First-principles data

Ti2TaSi4Ge2 in C2 by PET-OMAD-S (machine-learned potential) → B<sub>0</sub> 145 GPa
IrYGe in Pnma, #62, V<sub>Ir</sub>[0] center, simulation box of 24 atoms by DFT (r2SCAN) → mean density of states in a window of roughly ±0.4 eV centred on E<sub>F</sub> 0.437 states/eV per atom